Calculated properties

| compound | space group | system | method | remark | result |
|---|---|---|---|---|---|
| aqueous conversion of [Sb(C2H3O2)2(OH)(H2O)] (seesaw, singlet, ligand bound by 2 carboxyl O) to [Sb(C2H3O2)2(OH)(H2O)2] (square pyramidal, singlet, ligand bound by 2 carboxyl O) | - | balanced by liquid water; ligand, in any protonation state: acetate | ωB97M-V/SMD//B3LYP-D4 with 12 explicit outer waters and a learned potential's vibrations | not checked against measurements; unsure by about 10 kJ/mol | ΔG° at 25 °C 7.0 kJ mol⁻¹ |
| aqueous conversion of [Ge(C7H5O3)(OH)3(H2O)] (trigonal bipyramidal, singlet, ligand bound by 1 carboxyl O, protonated at phenolic O) to [Ge(C7H4O3)(OH)2(H2O)] (trigonal bipyramidal, singlet, ligand bound by 1 carboxyl O and 1 phenolic O) | - | balanced by liquid water; ligand, in any protonation state: salicylate | ωB97M-V/SMD//B3LYP-D4 with no outer waters | not checked against measurements | ΔG° at 25 °C -3.9 kJ mol⁻¹ |
| antiferrodistortive SrTiO3 | - | Pd incorporated on the Ti sublattice (PdTi), spin magnetic moments of 1 and 2 μB in charge states -1 and -2, respectively | DD-r2SCAN | depends on the cell's size; may include a distortion of the host itself | mass-weighted structural difference ΔQ = (Σ m_i ΔR_i²)^½ between charge states -1 and -2 2.24 amu^½ Å; max. atomic displacement, -1/-2 0.17 angstrom |
| bulk AlN (P63mc) in which tin occupies 2.78% of the aluminum positions (impurity density 1.3×10²¹ cm⁻³) | - | periodic dopants in the neutral charge state, lattice vectors of the r2SCAN-relaxed undoped host, spin-orbit effects omitted | TASK on r2SCAN geometries | not checked against measurements | computed bandgap of the undoped material 5.876 eV; computed gap between occupied and unoccupied bands of the doped supercell at the sampled k-points 0.722 eV |
| amorphous In-Ga-Zn oxide (In:Ga:Zn = 5:1:6) | - | O atom (neighbours Ga at 1.97 Å (which has 5 O), Zn at 2.01 Å (4 O), In at 2.19 Å (4 O), In at 2.27 Å (4 O); 2.77 Å from the defect) at an O vacancy with one H 3.5 Å away (charge 0; as H on metal; the missing O was bonded to 3 In; the metals nearest to the vacant site are In at 2.0 Å, In at 2.3 Å, In at 2.5 Å, In at 2.8 Å and Zn at 3.4 Å) | r2SCAN | a learned potential made the glass; it may ionize in a larger cell; this form is never the stable one in HSE06 | s contribution to the local spin moment in the PAW sphere 0.006 electrons; p-electron spin moment of the atom within its PAW sphere 0.057 electrons |
| product complex of the gas-phase silylation YCp3 + SiH4 → Y(SiH3)Cp2 + CpH | - | spin multiplicity 1 | r2SCAN-D4//ωB97X-D3(BJ) | not checked against measurements | 298 K enthalpy referenced to the isolated reactants 98.0 kJ mol⁻¹ |
| rock-salt MgO | - | Rh incorporated on the Mg sublattice (RhMg), most stable configuration of each charge state | HSE06 | the supercell may bias an open shell's anisotropy; not checked against measurements | isotropic elastic dipole in charge state -1 with the Fermi level at the VBM (positive for lattice expansion) 9.4 eV |
| Gd-substituted polar orthorhombic HfO2 with Gd on 12.5% of cation sites and 3.12% of the O sites vacant to compensate it | - | (001) thin film, in-plane biaxial strain -2%, one Hf28Gd4O62 quasirandom supercell, homogeneous ferroelectric switching along the Pbcm path in which O²⁻ penetrates the cation planes | r2SCAN+rVV10 | - | mean anion–cation relative displacement 0.759 angstrom; effective charge of an anion over its travel -1.98 e |
| GaAl3P4 | P-43m | Zr on Al's site, an ordered alloy | r2SCAN | - | unpaired-spin count for q = +1 0.0; unpaired-spin count for q = 0 1 |
| Si(100)-2×1 slab with the dangling bond of every dimer atom saturated by one H | - | reaction Si-H* + InCp → Si-In* + CpH (ligand exchange on a hydrogen-ended surface), simulation cell of area 1.18 nm² | transition-state theory on HSE06-D3(BJ)//r2SCAN+rVV10 | not checked against measurements | log_10 k(300 °C) for barrier crossing by the adsorbed reactant (k in s⁻¹) 4.0; log_10 k(400 °C) for barrier crossing by the adsorbed reactant (k in s⁻¹) 5.3 |
| Ge(100)-(2×1), with one H on each dimer atom | - | band of the N-C stretch of CH3 bonded to N (mixed with the C-C stretch of CH3 bonded to C; rock of CH3 bonded to C; one mode per cell) at the reacting site after the step Ge-H* + Hf(NEtMe)4 → Ge-NEtMe* + HfH(NEtMe)3, 1.3 nm² cell | rev-vdW-DF2 | not checked against measurements; the product may have lower forms | IR intensity per cell from the dynamic dipole normal to the surface 9.9 km/mol |
| the reaction Mo(CH2CHCH2)Cp(CO)2* → Mo(cyclo[CCHCHCHCH])(CH2CHCH2)(CO)2* + H* on Mo(321) precovered with 10.8 NH per nm² | - | 1.67 nm² cell | RPBE//rev-vdW-DF2 | an adsorbed state may be short-lived; it may split as it lands; the barrier may be far too high, as the top wasn't joined to the reactant; no saddle, as the path falls straight to the products; the reactant is unbound in this method, so this means little | energy of the highest point on the proposed path relative to the adsorbed reactant 1.73 eV |
| single Ni atom adsorbed on Rh(111) | - | - | RPBE | the same calculation in r2SCAN+rVV10 missed its lab check on metal adatoms | adsorption energy referenced to the isolated gas-phase atom (negative if bound) -3.196 eV |
| amorphous In-Ga-O with In:Ga = 2:1 | - | O atom (bonded to 1 In and 2 Ga at 1.88 to 2.11 Å), sample 6, generated by quenching, no defect introduced | r2SCAN | such values missed their lab check; a learned potential made the glass | ¹⁷O C_Q 5.29 MHz; quadrupolar asymmetry parameter η_Q 0.68 |
| Ti at the Σ3 (112)[1-10] symmetric tilt grain boundary of bcc W | - | A = 0.74 nm² per solute | r2SCAN | not checked against measurements | surface segregation energy from a substitutional site in bulk W, solute at its most stable site on either fracture surface (negative if bound) -0.31 eV |
| a-InGaZnO (In:Ga:Zn = 3:2:1) | - | O atom (bonded to 2 In, 1 Ga and 1 Zn at 1.86 to 2.40 Å), sample 4, generated by quenching, no defect introduced | HSE06 on r2SCAN geometries | such values missed their lab check; a learned potential made the glass | ¹⁷O C_Q 3.72 MHz |